Calculated properties

Task: estimate the r2SCAN result for an O atom (bonded to 3 In and 1 Zn; 2.98 Å from the defect) at interstitial H (charge -1; as H on metal; nearest metals Zn at 1.7 Å, In at 2.0 Å, In at 3.0 Å, Zn at 3.1 Å and In at 3.5 Å) in amorphous In-Ga-Zn-O (In:Ga:Zn = 5:1:3) (remark: such values missed their lab check; a learned potential made the glass; usually not the lowest form at this charge).
Answer: ¹⁷O QCC (C_Q) -3.68 MHz and η (EFG) 0.40